First-principles data

amorphous InGaZnO4 of low density (5.53 g/cm³), O atom (bonded to 1 In and 2 Ga; to 1 In and 3 Ga without the defect; 3.57 Å from the defect) at interstitial H (charge -1; as H on metal; nearest metals In at 1.9 Å, In at 2.3 Å, Ga at 3.2 Å, In at 3.2 Å and In at 3.3 Å)
functional: HSE06 on r²SCAN geometries
remark: such values missed their lab check; a learned potential made the glass; usually not the lowest form at this charge; the sign means little, as η is near 1
¹⁷O QCC (C_Q): 4.08 MHz